DFT results

TASK predicts that an O vacancy with added NH near the interface of amorphous SiO2 on amorphous InGaZnO4 (0.3 Å into the amorphous SiO2 from interface 1) (remark: one site in one model; the passivant doesn't stay bonded at the defect; includes a wider rearrangement of the stack; an unsure charge correction; the same calculation in HSE06 missed its lab check) has a (+6/+3) charge transition level above the VBM of amorphous InGaZnO$_4$ of 0.03 eV.

HSE06 hybrid DFT gives a Ga vacancy with added 2 H near the interface of amorphous Al2O3 on amorphous InGaZnO4 (2.2 Å into the amorphous InGaZnO4 from interface 1) (remark: one site in one model; the passivant doesn't stay bonded at the defect; includes a wider rearrangement of the stack; an unsure charge correction; this method missed its lab check) a (+5/+1) charge transition level above the VBM of amorphous InGaZnO$_4$ of 1.19 eV and a (+1/-1) charge transition level above the VBM of amorphous InGaZnO$_4$ of 1.60 eV.